Simulation summary

We ran PET-OMat-S (machine-learned potential) on Vac_Ge× (site 7 of 7) in Sn2Si5Ge7 (space group P1, No. 1) (relative to the pure elements, supercell of 28 atoms) and found that its E_f is 1.93 eV. When Fe_Pt× in Mn2FePt2Ni7 (space group Cmmm, No. 65) (relative to the pure elements, supercell of 24 atoms) is calculated with DFT-PBEsol, the E_f is 0.87 eV. When a neutral Ti-on-Ni antisite in TiNiC (space group P-62m) (27-atom cell, from the pure elements) is calculated with DFT-PBEsol, the E_f is 0.64 eV. When a neutral Al-on-Ti antisite in Zr2TiAl3 (space group P63/mmc) (36-atom cell, from the pure elements) is calculated with BEEF-vdW (remark: doubtful: it includes the strain energy of another functional's geometry), the E_f is -0.97 eV. When a neutral Ra vacancy in Ra2MnF6 (space group P-3m1) (27-atom cell, from the pure elements) is calculated with LAK (remark: doubtful: it includes the strain energy of another functional's geometry), the E_f is 7.01 eV. We ran DFT-PBEsol on Vac_Pb× (site 2 of 2) in MgPb3Sn2Te6 (space group P-1, No. 2) (relative to the pure elements, supercell of 36 atoms) and found that its E_f is 1.39 eV. When a neutral In-on-Sc antisite (site 3 of 5) in Sc5In2GaN8 (space group Cm) (32-atom cell, from the pure elements) is calculated with DFT (r2SCAN), the E_f is 4.68 eV. We ran DFT-PBEsol on Vac_Si× in Ti8PdSi2Sb4 (space group C2, No. 5) (relative to the pure elements, supercell of 30 atoms) (remark: doubtful: it relaxed to a cell whose proportions differ from the given one's by over 8%) and found that its E_f is 4.26 eV. When Vac_Zn× (site 2 of 3) in MgZn6O7 (space group Imm2, No. 44) (relative to the pure elements, supercell of 28 atoms) is calculated with hybrid DFT (HSE06) (remark: doubtful: it includes the strain energy of another functional's geometry), the E_f is 6.97 eV. We ran r2SCAN+SOC on Ca_i× in CaLaPt4Sn2 (space group P-6m2, No. 187) (relative to the pure elements, supercell of 32 atoms) (remark: doubtful: it includes the strain energy of another functional's geometry) and found that its E_f is 0.49 eV. We ran DFT-PBEsol on Vac_Se× (next to 2 Sr and 3 Y) in SrYAgSe3 (space group C2/m, No. 12) (relative to the pure elements, supercell of 36 atoms) (remark: doubtful: it relaxed to a cell whose proportions differ from the given one's by over 8%) and found that its E_f is 3.17 eV. We ran PET-OMat-S (machine-learned potential) on As_Ga× (site 2 of 2) in Ga2NAs (space group Pmc2_1, No. 26) (relative to the pure elements, supercell of 32 atoms) and found that its E_f is 1.54 eV. When Al_As× in InAlAsSb (space group P3m1, No. 156) (relative to the pure elements, supercell of 36 atoms) is calculated with SevenNet-0+D3(BJ) (machine-learned potential), the E_f is 1.69 eV. We ran vdW-DF3-opt1 on N_i× in Ta2PtAl3 (space group R-3m, No. 166) (relative to the pure elements, supercell of 24 atoms) and found that its E_f is 0.11 eV. When Vac_Se× (site 3 of 5) in SnPt2SSe5 (space group P3m1, No. 156) (relative to the pure elements, supercell of 36 atoms) is calculated with DFT (LDA) (remark: doubtful: it includes the strain energy of another functional's geometry), the E_f is 1.34 eV. When Vac_S× (site 4 of 7) in Ta3MoS7Se (space group R3m, No. 160) (relative to the pure elements, supercell of 36 atoms) is calculated with rev-vdW-DF2 (remark: doubtful: it includes the strain energy of another functional's geometry), the E_f is 3.06 eV. We ran rVV10 on Ni_Al× (8-fold site) in Ru2NiCuAl2 (space group P4mm, No. 99) (relative to the pure elements, supercell of 24 atoms) (remark: doubtful: it includes the strain energy of another functional's geometry) and found that its E_f is 1.41 eV. We ran DFT-PBEsol on Vac_In× in ordered In0.4Ga0.6As (space group Cm, No. 8) (relative to the pure elements, supercell of 30 atoms) and found that its E_f is 2.99 eV. We ran DFT-PBEsol on a neutral Sc vacancy (14-fold site) in Sc4Rh2PtGa (space group R-3m) (32-atom cell, from the pure elements) and found that its E_f is 1.78 eV. When Vac_Pt× (site 4 of 4) in Sr3YPt8 (space group Cm, No. 8) (relative to the pure elements, supercell of 36 atoms) is calculated with DFT-PBEsol, the E_f is 2.17 eV. When Vac_Rh× in Ta2RhC (space group R-3m, No. 166) (relative to the pure elements, supercell of 28 atoms) is calculated with hybrid DFT (HSE06) (remark: doubtful: it includes the strain energy of another functional's geometry), the E_f is 3.32 eV. We ran r2SCAN+SOC on Vac_Al× (next to 6 Al, 3 Nb and 3 Zr) in Zr3NbAl2C2 (space group P3m1, No. 156) (relative to the pure elements, supercell of 32 atoms) and found that its E_f is 3.08 eV. We ran hybrid DFT (HSE06) on Vac_In× (site 1 of 5) in In5Al2P4Sb3 (space group Cm, No. 8) (relative to the pure elements, supercell of 42 atoms) (remark: doubtful: it includes the strain energy of another functional's geometry) and found that its E_f is 2.19 eV. We ran MACE-MPA-0 (machine-learned potential) on Ti_Te× (site 4 of 5) in ordered Hf0.2Ti0.8Te2 (space group P-3m1, No. 164) (relative to the pure elements, supercell of 45 atoms) (remark: doubtful: it includes the strain energy of another functional's geometry) and found that its E_f is 2.87 eV.